Computed values

1. hexagonal CoGa$_2$Al$_6$ [#189]: GGA-PBEsol mean atomic volume 15.6 Å^3/atom